Calculated properties

When Ru diffusion along the Σ3(112)[1-10] symmetric tilt GB in fcc Cu is calculated with RPBE (remark: the same calculation in r2SCAN missed its lab check), the activation energy including any defect formation (along [1-10]) is 1.27 eV and the activation energy including any defect formation (along [11-1]) is 1.62 eV. When F grain-boundary diffusion in the (11-21)[1-100] symmetric tilt GB of HCP Ru is calculated with r2SCAN (remark: this method missed its lab check), the activation energy including any defect formation (along [1-100]) is 2.20 eV, the activation energy including any defect formation (along [11-2-6]) is 2.20 eV, the activation energy in the easiest direction minus the bulk's is 0.26 eV and the activation energy in the easiest direction minus the bulk's, plus the segregation energy is -0.88 eV. We ran r2SCAN on GB diffusion of Li in the Σ5 (310)[001] symmetric tilt GB of fcc Rh (remark: this method missed its lab check; may depend on the cell's width) and found that its activation energy including any defect formation (along [001]) is 1.95 eV, its activation energy including any defect formation (along [1-30]) is 1.54 eV, its activation energy in the easiest direction minus the bulk's is -1.92 eV and its activation energy in the easiest direction minus the bulk's, plus the segregation energy is -2.22 eV. We ran r2SCAN on Re diffusion along the Σ5 (310)[001] symmetric tilt grain boundary in fcc Ir (remark: this method missed its lab check) and found that its activation energy including any defect formation (along [001]) is 2.69 eV.